{"compound": "Te adatom on a freestanding 2H-WS2 monolayer", "method": "DFT-HSE06", "remark": "such sites, shapes and spins missed their lab check", "vertical height of Te above the outermost atomic layer of the monolayer, charge state 0 [Å]": 2.32, "Te Bader charge, charge state 0 [e]": 0.04, "total magnetic moment (spin only) in charge state -1 [μB]": 1, "d_min(Te–S) in charge state -1 [Å]": 2.48, "vertical height of Te above the outermost atomic layer of the monolayer, charge state -1 [Å]": 2.52, "Te Bader charge, charge state -1 [e]": -0.28}